Calculated properties

Compound	Space group	System	Theory	Phonon frequency at which cumulative κ$_{lat}$ reaches 50% of the total [cm^-1]	Phonon frequency at which cumulative κ$_{lat}$ reaches 90% of the total [cm^-1]
hauerite (MnS$_2$)	-	T/K = 600	r²SCAN	59	152
Al$_2$MnS$_2$Se$_2$	No. 5	T/K = 600	r²SCAN	40	97
AlNOZn	No. 29	T/K = 600	r²SCAN	68	234
BaGe4O9	P321	at 600 K	r²SCAN	60	298
BaO$_2$Zn	No. 152	T/K = 300	r²SCAN	41	96
O$_4$TaV	No. 14	T/K = 300	r2SCAN+U	86	226
corundum-type O$_3$Rh$_2$	-	T/K = 600	r²SCAN	103	229
Ca$_4$S$_5$Sn	No. 79	T/K = 300	r²SCAN	68	204